When an O atom (bonded to 1 In and 2 Ga at 1.84 to 2.13 Å) in amorphous In-Ga-Zn oxide (In:Ga:Zn = 1:2:1) (defect-free, quenched sample 2) is calculated with LAK on r2SCAN geometries (remark: such values missed their lab check; a learned potential made the glass), the quadrupole coupling C_Q of ¹⁷O is 4.07 MHz.

When gaseous Ti(N(CH3)2)2CpCl is calculated with ωB97X-D3(BJ), the dipole moment is 3.66 D.

When the gas-phase reaction WF5(NH2) → WF5 + NH2 is calculated with a collision-limit estimate on r2SCAN-D4//PBE0-D3(BJ) (remark: not checked against measurements), the log10 of an upper bound on the high-pressure rate constant in s⁻¹ (200 °C) is -18.9, the log10 of an upper bound on the high-pressure rate constant in s⁻¹ (300 °C) is -12.3 and the log10 of an upper bound on the high-pressure rate constant in s⁻¹ (400 °C) is -7.7.

When the splitting of InBr(g) into atomic indium and atomic bromine is calculated with PBE0-D3(BJ)//ωB97X-D3(BJ) (remark: not checked against measurements), the bond dissociation energy at 0 K is 3.86 eV.

When Asᵢ in zinc-blende cadmium sulfide (F4̄3m) is calculated with G₀W₀@r2SCAN + r2SCAN relaxation energies (remark: a lower state may be missing; the guest may have taken a host atom's site; an unsure finite-size correction; a charge may not be stable; not converged with the cell's size; not checked against measurements), the transition level above valence band (+3/+2) is 0.77 eV.

We ran r2SCAN-D4/SMD//B3LYP-D4 on the aqueous cleavage of the B-O bond of B(OH)2-OPO(OH)2 (a cluster model of borophosphosilicate glass) by water (3 further explicit waters, in pure water, associative path) (remark: this method missed its lab check) and found that its Gibbs energy of the reactant complex relative to the separated reactants (25 °C) is -22.3 kJ/mol, its Gibbs energy of the first transition state relative to the separated reactants (B-O forms, 25 °C) is 5.6 kJ/mol, its Gibbs energy of the first intermediate relative to the separated reactants (adduct, 25 °C) is -6.7 kJ/mol, its Gibbs energy of the second intermediate relative to the separated reactants (adduct, 25 °C) is -11.3 kJ/mol, its Gibbs energy of the third transition state relative to the separated reactants (B-O breaks, 25 °C) is -2.0 kJ/mol and its Gibbs energy of the product complex relative to the separated reactants (25 °C) is -37.1 kJ/mol.

When the Sb adatom defect in free-standing monolayer WS₂ (2H phase) is calculated with HSE (remark: the carrier is lower when delocalised; such values missed their lab check), the transition level above valence band (0/-1) is 2.71 eV, the transition level below conduction band (0/-1) is -0.35 eV and the transition level relative to the vacuum level (0/-1) is -3.40 eV.

We ran r2SCAN-D4//ωB97X-D3(BJ) on the gas-phase oxidative addition Ir(acac) + CH3OH → IrH(CH3O)(acac) (acac: acetylacetonate) (remark: the same calculation in ωB97M-V missed its lab check on transition metals' reaction enthalpies) and found that its reaction enthalpy at 298 K is -204.7 kJ/mol.